Calculated properties

| crystal | symmetry | system | theory | remark | result |
|---|---|---|---|---|---|
| TaP | I4_1md, #109 | freestanding 0.65 nm (112) film, 6 atomic layers thick, inequivalent surfaces, Ta termination on top, current in the [11-1] direction at 300 K | PBEsol on rescaled r²SCAN geometries | not checked against measurements; functionals differ widely on its moments | ballistic electrical conductance per unit transverse length 2.60 G₀/nm; G_ballistic/A 0.311 ×10¹⁵ S/m²; (G_bal/A)/(G_bal/A)_bulk 9.93; conductivity relative to bulk at the same constant relaxation time 4.73 |
| β-Si3N4(0001) surface terminated with 6.0 NH2 and 6.0 NH per nm² | - | band of the bend of CH bonded to two C and Hf (mixed with the C-C stretch of CH bonded to two C and Hf; the 2nd highest in wavenumber of 5 such; 2 modes per cell) at the reacting site after the step N-H* + HfCp(NMe2)3 → N-Hf(C5H5)(NMe2)2* + HNMe2, simulation cell of 1.5 nm² | r²SCAN+rVV10 | such values missed their lab check in r2SCAN+rVV10; the product may have lower forms | ω_harm (intensity-weighted mean) 1079 1/cm |
| clean GaN (11-20) | - | reaction Be (adatom) + Ga (top layer) → Be (top layer) + Ga (adatom) (an adatom's exchange into the top layer), surface supercell of 1.14 nm² | rev-vdW-DF2//r²SCAN+rVV10 | not checked against measurements | activation energy barrier (Ea) 0.67 eV; activation energy for the back reaction 2.69 eV |
| a-In–Ga–Zn–O with cation ratio In:Ga:Zn = 2:1:2 | - | In atom (bonded to 5 O; 3.98 Å from the defect) at an O vacancy (charge 0; the missing O was bonded to 1 In, 1 Ga and 2 Zn; nearest metals Zn at 1.5 Å, Ga at 1.7 Å, In at 1.9 Å, Zn at 2.6 Å and Zn at 3.6 Å) | r2SCAN meta-GGA | not checked against measurements; a learned potential made the glass; with the core hole its sign may differ | initial-state ΔBE(In 1s) vs. the In mean in the defect-free film -0.03 eV; ΔEB(In 1s, initial state) with respect to the same site in the defect-free cell -0.01 eV |
| wurtzite Al0.67Sc0.33N with 8.33% Ga on the cation sublattice | - | (0001) film, +1% biaxial strain, one Al28Sc16Ga4N48 SQS | HSE06 on r²SCAN+rVV10 geometries | this method missed its lab check | calculated bandgap (counting any defect levels) 4.3 eV |
| hcp Ru(11-20) with one adsorbed Ru atom per cell | - | surface area per cell: 80 Å² | PBEsol + Boltzmann transport | the same calculation in r2SCAN missed its lab check | 1 − p, with p the Fuchs specularity parameter (0 for specular reflection) 0.797; direction-averaged (ρ − ρ_bulk)·d per surface of a thick film 6.16 μΩ cm nm; thickness-normalised excess resistivity Δρ·d for one surface of a thick film, current in the [0001] direction 3.32 μΩ cm nm; thickness-normalised excess resistivity Δρ·d for one surface of a thick film, current in the [1-100] direction 9.02 μΩ cm nm; defect cross-section for diffuse scattering 14.4 Å²; ρt (defective) − ρt (clean), scaled to an areal defect density of 1 nm⁻² 1.11 μΩ cm nm |
| layered hexagonal (held flat) AlN with Mg on 25% of the cation sites and Hf on 25% of the cation sites | - | stress-free, one quasi-random Al24Mg12Hf12N48 cell | r²SCAN+rVV10 | - | mean atomic charge of Al from Bader analysis 2.51 e; mean atomic charge of Mg from Bader analysis 1.71 e; mean atomic charge of Hf from Bader analysis 2.34 e; mean atomic charge of N from Bader analysis -2.27 e |
| Ga-doped polar orthorhombic Hf0.5Zr0.5O2 (Pca2₁) with Ga on 6.25% of cation sites and charge-compensating vacancies on 1.56% of O sites | - | in-plane cell vectors of the polar phase's (001) plane scaled by +1% biaxial strain, own orientation of lowest energy, one special quasi-random Hf15Zr15Ga2O63 cell | HSE06 on r²SCAN+rVV10 geometries | not checked against measurements | offset of the highest occupied level from that of the polar Pca2_1 film, aligned at the anions -0.01 eV; ΔE_CBM vs polar Pca21 film (anion alignment) 0.02 eV |
| gaseous InHMe2 | - | name: hydridodimethylindium | ωB97M-V//ωB97X-D3(BJ) | - | In 5p character of the excess-electron orbital in the relaxed anion 60 %; In 5s character of the excess-electron orbital in the relaxed anion 16 %; H 1s character of the excess-electron orbital in the relaxed anion 7 %; C 2p character of the excess-electron orbital in the relaxed anion 6 %; proportion of the additional electron's orbital in the relaxed negative ion not described by the free atoms' occupied shells 7 %; root-mean-square orbital radius r_rms of the excess electron (relaxed anion) 2.3 angstrom |
| isolated Zn atom dissolved in sp²-bonded a-BN | - | in charge state 0, mean value across supercells | DD-PBE0 on r²SCAN geometries | not checked against measurements; the glass is a bond-switching model; charge or spin leaves the guest in some cells; an electronic state is unsure; may be too low, as a lower state was found | ΔE‡ for 10 Å migration from the lowest-energy site 3.36 eV |
| Al3Sc | Pm-3m | randomly placed Al vacancies, 2.9 per 100 lattice sites, or 4% of the Al sites | DFT (PBEsol) | - | RMS atomic displacement from lattice sites 0.03 angstrom; largest principal strain against the perfect crystal at equal volume (in any cell, uncertain by up to 2 points) 0.3 % |
| fcc Rh(111) slab with one Al adsorbate atom per surface supercell | - | surface area per cell: 100 Å² | LAK + Boltzmann transport | the same calculation in r2SCAN missed its lab check | 1 − p, with p the Fuchs specularity parameter (0 for specular reflection) 0.761; thickness-normalized surface resistivity contribution, Δρ·t per surface, thick film 3.94 μΩ cm nm; defect cross-section for diffuse scattering 10.6 Å²; ρt (defective) − ρt (clean), scaled to an areal defect density of 1 nm⁻² 0.55 μΩ cm nm |
| AlP | F-43m, #216 | P-site As at the (111) ISF, q = 0, with respect to the same defect in the bulk | HSE06 on r²SCAN geometries (VASP) | not checked against measurements | E_site (hexagonal stacking, 0.4 Å from the fault midplane toward the anion face) -0.004 eV; site energy at 2.8 Å from the fault center toward the cation face (hexagonal stacking) -0.003 eV |
| InGaZnO4 in the amorphous state | - | O atom (bonded to 3 In and 1 Ga; to 2 In and 1 Ga without the defect; 2.63 Å from the defect) at interstitial H (charge -1; as H on metal; nearest metals In at 1.8 Å, In at 1.8 Å, Ga at 2.7 Å, Ga at 3.1 Å and In at 3.2 Å) | HSE06 on r²SCAN geometries | such values missed their lab check; a learned potential made the glass; usually not the lowest form at this charge | ¹⁷O quadrupole coupling C_Q (eQV_zz/h) -1.77 MHz |
| atomic Cl adlayer on Al/Ir-terminated IrAl(110) | - | A = 1.02 nm² | rev-vdW-DF2 | not checked against measurements; lies above a mixture of thinner and denser layers in rev-vdW-DF2 | E_form per adsorbate (mean, 10.8 nm⁻², Cl2(g) reference) -1.49 eV |
| amorphous In-Ga-Zn oxide (In:Ga:Zn = 5:1:6) | - | Zn atom (neighbours O at 1.95, 1.97, 1.97 and 2.06 Å; H at 1.91 Å; nearest metal Zn at 2.89 Å; 1.91 Å from the defect) at interstitial H (charge 0; as H on metal; nearest metals Zn at 1.8 Å, Zn at 1.9 Å, In at 2.1 Å, Zn at 2.1 Å and In at 3.2 Å) | LAK on r²SCAN geometries | a learned potential made the glass; the structure isn't a minimum in HSE06; the isotropic part lacks core polarization; this form is never the stable one in HSE06 | ⁶⁷Zn isotropic hyperfine parameter A_iso -20.3 MHz; ⁶⁷Zn hyperfine principal value (smallest in magnitude) -11.9 MHz; principal ⁶⁷Zn hyperfine coupling constant of intermediate magnitude -23.6 MHz; largest-magnitude principal value of the ⁶⁷Zn hyperfine tensor -25.3 MHz |
| a-In–Ga–Zn–O with cation ratio In:Ga:Zn = 1:2:1 | - | Zn atom (bonded to 4 O; 3.56 Å from the defect) at interstitial H (charge -1; as H on metal; nearest metals In at 1.8 Å, Ga at 2.2 Å, Ga at 2.7 Å, Zn at 3.1 Å and In at 3.1 Å) | r2SCAN meta-GGA | not checked against measurements; a learned potential made the glass; usually not the lowest form at this charge; without the cell's charged background, about 0.2 eV higher per unit of positive charge; with the core hole its sign may differ | initial-state ΔBE(Zn 1s) vs. the Zn mean in the defect-free film -0.20 eV; ΔEB(Zn 1s, initial state) with respect to the same site in the defect-free cell -0.19 eV |
| OH-functionalized amorphous SiO2 at 4.1 OH/nm² | - | etch step (*O)2SiF2 + NH3(g) → (*O)SiF2(NH2) + *OH (NH3 breaking the Si-O back bond; once the site has reacted with 1 HF), cleavage of the 1.59 Å bond of the Si initially coordinated by F at 1.57 and 1.58 Å and O at 1.59 and 1.61 Å, cell area 1.45 nm² | r²SCAN+rVV10 | one patch of a glass that a learned potential made; one site of one small amorphous model; other bonds change too; the surface is metastable, as it has a lower form | Δμz per cell (surface with adsorbed products − initial surface, z pointing out of the surface) 0.11 e Å |
| isolated neutral Ne–Ba diatomic system | - | zero of energy at infinitely separated atoms, lowest electronic state obtained | scalar-relativistic r²SCAN | not checked against measurements | two-body interaction energy at 0.2 Å separation 9816.3 eV; two-body interaction energy at 0.25 Å separation 6044.5 eV; two-body interaction energy at 0.3 Å separation 4013.0 eV; two-body interaction energy at 0.4 Å separation 1979.1 eV; two-body interaction energy at 0.45 Å separation 1428.9 eV; two-body interaction energy at 0.5 Å separation 1056.8 eV |
| H2O impurity (one molecule, intact or as two OH) in amorphous 10:1:1 In-Ga-Zn oxide | - | at a site beside a void where it rests at charge 0 as two hydroxyls, with O bonded to In at 2.26 Å, In at 2.32 Å, In at 2.33 Å, and O bonded to In at 2.15 Å, In at 2.18 Å | HISS | a learned potential made the glass; not checked against measurements, and a related check on crystals missed; one site in one model | reaction energy for dissociation of the molecule into two hydroxyls -0.61 eV |
| hydroxylated monoclinic HfO2(-111), with 2.3 terminal OH and 2.3 bridging OH per nm² | - | Ti atom (bonded to 4 Cl, and to O of the surface) of intact adsorbed TiCl4, coverage 0.76 per nm² | r²SCAN on r²SCAN+rVV10 geometries | a bond of the surface opens; less sure, as electrons probably drifted into a level that the hole pulls down | Bader charge on core-ionised Ti, counting the hole's positive charge 1.83 e; adsorbate's uptake of Bader electrons in response to core ionisation (overstates the charge transfer) 0.53 |
| a-InGaO (In:Ga = 2:1) | - | O atom (bonded to 3 In and 1 Ga; 2.69 Å from the defect) at interstitial H (charge -1; as a hydroxyl; nearest metals In at 2.4 Å, In at 2.6 Å, In at 2.7 Å, In at 2.8 Å and Ga at 3.1 Å) | HSE06 on r²SCAN geometries | such values missed their lab check; a learned potential made the glass; metals trap two of the electrons, and in HSE06 such forms are almost never as stable as charge +1; the sign means little, as η is near 1 | ¹⁷O quadrupole coupling C_Q (eQV_zz/h) -1.12 MHz |
| BHBr adsorbed on Mo(321) | - | - | optB88-vdW//rev-vdW-DF2 | the same calculation in rev-vdW-DF2 missed its lab check; some starts fell apart, so it may be short-lived | formation energy relative to BH3(g), HBr(g) and H2(g) -2.83 eV |
| sinoite (Si2N2O) | - | oxygen-on-nitrogen antisite defect neighboring a hydrogen interstitial, net charge 0 e | r2SCAN meta-GGA | such values missed their lab check | initial-state N 1s BE shift vs. pristine bulk (one atom, 4.7 Å from defect center) 0.00 eV |
| reaction Ni(EtCp)2* + H* → Ni(EtCp)* + EtCpH* on Al/Ni-terminated NiAl(110) | - | EtCpH: 1-ethylcyclopentadiene | rev-vdW-DF2 | this method puts whole depositions too far uphill | ΔEr (each adsorbed species calculated separately) -1.51 eV |
| the first transition state in the aqueous cleavage of the Al-N bond of Al(OH)2(H2O)-NHAl(OH)2(H2O) (a cluster model of AlN) by NH3 | - | 3 further explicit waters, etchant at 1 mol/L, a path on which the metal first binds the new group; at this point: Al-N forms | ωB97M-V/SMD//B3LYP-D4 | - | Wiberg bond order (WBO) of the aluminum–nitrogen bond to the leaving group 0.46; net atomic charge of the aluminum centre from intrinsic atomic orbitals 1.52 e; net atomic charge of the leaving N from IAO population analysis -1.06 e; Wiberg index for the partially formed Al-N bond 0.09 |
| dissociation of adsorbed Al(N(CH3)2) into Al* and N(CH3)2* on W(110) | - | - | rev-vdW-DF2 | this method missed its lab check | activation barrier relative to the adsorbed reactant 0.53 eV |
| an isolated pair of neutral W and Au atoms | - | lowest electronic state found, spin-unrestricted | scalar-relativistic r²SCAN | - | 2M_S at R = 0.45 Å 1; 2M_S at R = 0.5 Å 3; 2M_S at R = 0.6 Å 3; 2M_S at R = 0.7 Å 5; 2M_S at R = 0.8 Å 5; 2M_S at R = 0.9 Å 5 |
| pristine copper (111) substrate | - | C atom (in C5MoO5; bonded to O and Mo, and to Cu of the surface; one of 2 alike) of the adsorbed product of the step Mo(CO)6 → Mo(CO)5* + CO*, adsorbate coverage of 1.14 per nm² | PBEsol ΔSCF on r²SCAN+rVV10 geometries | its lab check passed, but had no case like this; the product may have lower forms | C 1s binding energy (referenced to the Fermi level, calibrated to one measured line) 286.05 eV |
| [RuO(HO2)(O2)(OH)(H2O)2] in aqueous solution | - | octahedral, triplet, ligand bound by 2 O, protonated at O; ligand, in any protonation state: peroxide | B3LYP-D4/C-PCM with 12 explicit outer waters | a ligand is largely a radical, so the oxidation state is only formal | average Ru–O(ligand) bond length 1.979 angstrom; mean Ru–O(oxido) bond length 1.694 angstrom; average Ru–OH bond length 1.921 angstrom; mean ruthenium–oxygen distance for inner-sphere water ligands 2.199 angstrom; count of donated hydrogen bonds to outer-sphere water 4; number of H-bonds accepted by the solute from the outer waters 4 |
| amorphous In2O3 | - | In atom (bonded to 5 O at 2.05 to 2.40 Å), defect-free, quenched sample 2 | HSE06 on r²SCAN geometries | such values missed their lab check, which had only other elements; a learned potential made the glass; the sign means little, as η is near 1 | C_Q (e²qQ/h) of ¹¹⁵In -235 MHz |
| Ca2Pd3Ge | R-3m, #166 | single-crystalline, (11-20) top surface, in-plane current with I ⟂ [1-10-1], specularity parameter p = 0 at all surfaces | r²SCAN + a Boltzmann size-effect model | not checked against measurements; its bulk resistivity comes from a calculation that missed its lab check | thin-film resistivity at 295 K and 5 nm thickness 38.5 μΩ cm; thin-film resistivity at 295 K and 10 nm thickness 26.4 μΩ cm; thin-film resistivity at 295 K and 20 nm thickness 20.0 μΩ cm |